Calculated properties

ωB97M-V/SMD//B3LYP-D4 run on the aqueous cleavage of the Si-O bond of SiF3-OSi(OH)3 (a cluster model of SiO2) by water, 1 further explicit water, in pure water, associative path (remark: this method missed its lab check) finished: ΔGRC relative to isolated reactants (T = 25 °C) = 8.3 kJ/mol, G(TS1) − G(separated reactants) for Si–O formation at 25 °C = 19.8 kJ/mol, free energy of intermediate 1 (adduct) at 25 °C with respect to the separated reactants = 15.2 kJ/mol, TS2 free energy referenced to the free reactants (H-transfer step, T = 25 °C) = 30.1 kJ/mol, ΔG of the second intermediate vs. separated reactants (adduct, 25 °C) = 25.3 kJ/mol, Gibbs free energy of the third intermediate (adduct) relative to the separated reactants at 25 °C = 29.5 kJ/mol
ωB97M-V/C-PCM//B3LYP-D4 run on F⁻-induced Sc–N bond scission in the ScN model cluster ScF2(H2O)-NHSc(OH)2(H2O) in water, 3 additional explicit waters, etchant concentration 1 mol/L, via initial coordination of the entering group to the metal (remark: this method missed its lab check; includes the metal's uptake of water; the metal may hold too few waters; forms with a further bridge, which can be much lower, were left out) finished: ΔGRC relative to isolated reactants (T = 25 °C) = -105.8 kJ/mol, G(TS1) − G(separated reactants) for Sc–F formation at 25 °C = -70.2 kJ/mol, free energy at 25 °C of the intermediate with the bond unbroken and a new non-aqua ligand on the metal centre, relative to the isolated reactants = -131.3 kJ/mol, free energy of the second transition state (Sc–N bond breaking and hydrogen transfer) with respect to the isolated reactants at 25 °C = -79.5 kJ/mol, ΔGPC relative to isolated reactants (T = 25 °C) = -199.8 kJ/mol
PBE0-D3(BJ)/SMD//B3LYP-D4 run on Ge–O bond-breaking reaction Ge(OH)3-OSiH3 + F⁻ in water (SiGe oxide cluster model), 2 additional explicit water molecules, 1 M etchant, associative mechanism (remark: this method missed its lab check) finished: ΔGRC relative to isolated reactants (T = 25 °C) = -1.6 kJ/mol, G(TS1) − G(separated reactants) for Ge–F formation at 25 °C = 12.3 kJ/mol, ΔG of the adduct intermediate with respect to the separate reactants at 25 °C = -5.3 kJ/mol, G_rel(TS2) at 25 °C (Ge–O bond rupture, isolated reactants = 0) = 41.7 kJ/mol, ΔGPC relative to isolated reactants (T = 25 °C) = 6.0 kJ/mol
ωB97M-V/C-PCM//B3LYP-D4 run on aqueous cleavage of the Si-O bond of Si(OH)3-OPO(OH)2 (a cluster model of phosphosilicate glass) by OH⁻ with N(CH3)4⁺, associative mechanism, 3 additional explicit waters, preformed etchant complex at 1 mol/L (remark: this method missed its lab check) finished: ΔGRC relative to isolated reactants (T = 25 °C) = -109.8 kJ/mol, ΔG at 25 °C from the separated reactants to the first transition state (Si–O bond formation with hydrogen transfer) = -54.2 kJ/mol, ΔG of the adduct intermediate with respect to the separate reactants at 25 °C = -73.9 kJ/mol, G_rel(TS2) at 25 °C (Si–O bond rupture, isolated reactants = 0) = -59.5 kJ/mol, ΔGPC relative to isolated reactants (T = 25 °C) = -103.2 kJ/mol
LC-ωPBE-D3(BJ)/SMD//B3LYP-D4 run on neutral Al–P bond hydrolysis in AlCl2(H2O)–PH2 (AlP cluster model) in water, extra explicit H2O: 3, medium: pure water, reaction: hydrolysis (remark: this method missed its lab check; includes the metal's uptake of water; the metal may hold too few waters) finished: ΔGRC relative to isolated reactants (T = 25 °C) = -10.8 kJ/mol, ΔG‡ of the first step (H transfer) measured from the separated reactants at 25 °C = 17.7 kJ/mol, Gibbs energy of the reaction intermediate referenced to the infinitely separated reactants (bond still intact, nothing newly coordinated to the metal except water, 25 °C) = -63.5 kJ/mol, G_rel(TS2) at 25 °C (Al–P bond rupture, isolated reactants = 0) = -61.4 kJ/mol, ΔGPC relative to isolated reactants (T = 25 °C) = -86.1 kJ/mol
ωB97M-V/C-PCM//B3LYP-D4 run on the aqueous cleavage of the Si-H bond of Si(SiH3)(OH)2-H (a cluster model of silicon) by HF with H3O⁺, 3 further explicit waters, etchant at 1 mol/L, its parts already together, associative path (remark: this method missed its lab check) finished: ΔGRC relative to isolated reactants (T = 25 °C) = 20.3 kJ/mol, ΔG_TS1 vs. isolated reactants (Si–F bond making plus 3 H transfers, T = 25 °C) = 54.4 kJ/mol, ΔG of the adduct intermediate with respect to the separate reactants at 25 °C = 5.9 kJ/mol, relative Gibbs free energy of transition state 2 at 25 °C (Si–H bond cleavage plus 2 H transfers, separated reactants = 0) = 74.8 kJ/mol, ΔGPC relative to isolated reactants (T = 25 °C) = -93.1 kJ/mol
PBE0-D3(BJ)/SMD//B3LYP-D4 run on Al–O bond cleavage in AlF2(H2O)-OAl(OH)2(H2O) (a cluster model of Al2O3) by HF in aqueous solution, 3 additional explicit waters, etchant concentration 1 mol/L, via initial coordination of the entering group to the metal (remark: this method missed its lab check; includes the metal's uptake of water; the metal may hold too few waters; forms with a further bridge, which can be much lower, were left out) finished: ΔGRC relative to isolated reactants (T = 25 °C) = -29.8 kJ/mol, G(TS1) − G(separated reactants) for Al–F formation at 25 °C = 3.3 kJ/mol, G_rel(TS2) at 25 °C (Al–O bond rupture, isolated reactants = 0) = -6.0 kJ/mol, ΔGPC relative to isolated reactants (T = 25 °C) = -26.3 kJ/mol
LC-ωPBE-D3(BJ)/SMD//B3LYP-D4 run on breaking of the Ge–O bond of cluster Ge(GeH3)2(OH)–OGeH3 (model of the native oxide on germanium) by H3PO4 in water, 3 additional explicit water molecules, 1 M etchant, associative mechanism (remark: this method missed its lab check) finished: ΔGRC relative to isolated reactants (T = 25 °C) = 3.3 kJ/mol, ΔG at 25 °C from the separated reactants to the first transition state (Ge–O bond formation with hydrogen transfer) = 34.7 kJ/mol, free energy of intermediate 1 (adduct) at 25 °C with respect to the separated reactants = 16.1 kJ/mol, TS2 free energy referenced to the free reactants (H-transfer step, T = 25 °C) = 32.2 kJ/mol, ΔG of the second intermediate vs. separated reactants (adduct, 25 °C) = 32.0 kJ/mol, G_rel of TS3 (breaking Ge···O bond, 2 H transfers, zero at separated reactants, 25 °C) = 26.4 kJ/mol
PBE0-D3(BJ)/SMD//B3LYP-D4 run on cleavage of the Si-C bond of Si(OH)3-CF3 by water in aqueous solution, with Si(OH)3-CF3 as a cluster model of a low-k film as made or after a plasma, 3 additional explicit water molecules, pure water, associative mechanism (remark: this method missed its lab check) finished: ΔGRC relative to isolated reactants (T = 25 °C) = 1.2 kJ/mol, G(TS1) − G(separated reactants) for Si–O formation at 25 °C = 29.8 kJ/mol, ΔG of the adduct intermediate with respect to the separate reactants at 25 °C = 25.1 kJ/mol, Gibbs free energy change from the separate reactants to transition state 2 (Si–C bond rupture with 2 H transfers) at 25 °C = 97.9 kJ/mol, ΔGPC relative to isolated reactants (T = 25 °C) = -102.1 kJ/mol
r2SCAN-D4/SMD//B3LYP-D4 run on the aqueous oxidation of the Ge-Ge bond of GeH3-GeH3 (a cluster model of germanium) by H2O2 with NH3, 3 further explicit waters, etchant at 1 mol/L, its parts already together, one-step oxidation (remark: this method missed its lab check) finished: ΔGRC relative to isolated reactants (T = 25 °C) = 26.8 kJ/mol, ΔG‡ relative to separated reactants for 2 Ge-O bonds forming, Ge-Ge bond breaking and O-O bond breaking, 25 °C = 103.9 kJ/mol, ΔGPC relative to isolated reactants (T = 25 °C) = -313.0 kJ/mol
PBE0-D3(BJ)/SMD//B3LYP-D4 run on cleavage of the Ge-H bond of GeH(SiH3)2-H (a cluster model of SiGe) by F⁻ with NH4⁺ in aqueous solution, 3 extra explicit H2O, [preassociated etchant] = 1 M, direct route, no adduct (remark: this method missed its lab check) finished: ΔGRC relative to isolated reactants (T = 25 °C) = 28.6 kJ/mol, Gibbs energy of the transition state relative to the separated reactants (Ge-F forms, Ge-N forms, Ge-H breaks and H transfer, 25 °C) = 142.8 kJ/mol, ΔGPC relative to isolated reactants (T = 25 °C) = 66.9 kJ/mol
r2SCAN-D4/SMD//B3LYP-D4 run on Si–O bond cleavage in SiF3-OSi(OH)3 (a cluster model of SiO2) by HF2⁻ in aqueous solution, 1 further explicit water, etchant at 1 mol/L, associative path (remark: this method missed its lab check; with so few waters the separated reactants lie too high, so the etchant seems too reactive) finished: ΔGRC relative to isolated reactants (T = 25 °C) = -6.6 kJ/mol, G(TS1) − G(separated reactants) for Si–F formation at 25 °C = -1.8 kJ/mol, free energy of intermediate 1 (adduct) at 25 °C with respect to the separated reactants = -33.9 kJ/mol, Gibbs free energy ΔG at 25 °C of the second transition state, in which the Si–F bond forms and hydrogen is transferred, referenced to infinitely separated reactants = -4.5 kJ/mol, ΔG of the second intermediate vs. separated reactants (adduct, 25 °C) = -16.8 kJ/mol, ΔG‡ for H transfer via TS3 measured from the separated reactants at 25 °C = 0.1 kJ/mol
ωB97M-V/C-PCM//B3LYP-D4 run on Si–H bond scission by HF(aq) in the Si(SiH3)3–H cluster model of Si, 1 explicit waters beyond the reactants, c(etchant) = 1 mol/L, direct, no adduct (remark: this method missed its lab check) finished: ΔGRC relative to isolated reactants (T = 25 °C) = 29.7 kJ/mol, activation free energy ΔG‡ for Si–H scission with Si–F bond formation and 2 H transfers at 25 °C (referenced to infinitely separated reactants) = 170.5 kJ/mol, ΔGPC relative to isolated reactants (T = 25 °C) = -29.0 kJ/mol
PBE0-D3(BJ)/SMD//B3LYP-D4 run on GeH(GeH3)(OH)-GeH3 as a germanium cluster model, Ge-Ge bond oxidized by H2O2(aq) with HF(aq), multi-step oxidation pathway, 3 extra explicit waters, 1 mol L⁻¹ pre-associated etchant (remark: this method missed its lab check) finished: ΔGRC relative to isolated reactants (T = 25 °C) = 11.1 kJ/mol, ΔG of the adduct intermediate with respect to the separate reactants at 25 °C = 25.7 kJ/mol, Gibbs free energy change from the separate reactants to transition state 2 (Ge–O bond formation, Ge–Ge and O–O bond rupture, H transfer) at 25 °C = 123.2 kJ/mol, ΔGPC relative to isolated reactants (T = 25 °C) = -350.7 kJ/mol
r2SCAN-D4/SMD//B3LYP-D4 run on the aqueous cleavage of the Ga-O bond of Ga(OH)2(H2O)-OSn(OH)3 (a cluster model of an oxide of In, Ga, Zn or Sn, such as IGZO or ITO) by H2O2 (keeping its O-O bond), 3 further explicit waters, etchant at 1 mol/L, a path on which the metal first binds the new group (remark: this method missed its lab check; includes the metal's uptake of water; the metal may hold too few waters; forms with a further bridge, which can be much lower, were left out) finished: ΔGRC relative to isolated reactants (T = 25 °C) = -80.4 kJ/mol, ΔG at 25 °C from the separated reactants to the first transition state (Ga–O bond formation with hydrogen transfer) = -64.4 kJ/mol, G_rel(TS2) at 25 °C (Ga–O bond rupture, isolated reactants = 0) = -38.9 kJ/mol, ΔGPC relative to isolated reactants (T = 25 °C) = -59.0 kJ/mol
r2SCAN-D4/SMD//B3LYP-D4 run on H2O2-mediated Ti–O bond scission in the TiO2 model cluster Ti(OH)2F-OTi(OH)3 in water without cleavage of the etchant's O–O bond, 3 additional explicit waters, etchant concentration 1 mol/L, via initial coordination of the entering group to the metal (remark: this method missed its lab check; includes the metal's uptake of water; the metal may hold too few waters; forms with a further bridge, which can be much lower, were left out) finished: ΔGRC relative to isolated reactants (T = 25 °C) = -19.7 kJ/mol, ΔG at 25 °C from the separated reactants to the first transition state (Ti–O bond formation with hydrogen transfer) = -13.2 kJ/mol, G(first intermediate) − G(separated reactants) at 25 °C (intermediate with the bond intact and a new non-water group on the metal) = -47.6 kJ/mol, TS2 free energy referenced to the free reactants (H-transfer step, T = 25 °C) = -50.8 kJ/mol, relative Gibbs energy ΔG of INT2 (bond uncleaved, incoming non-water group bound to the metal, 25 °C, separated reactants as zero) = -69.8 kJ/mol, ΔG‡ for H transfer via TS3 measured from the separated reactants at 25 °C = -31.8 kJ/mol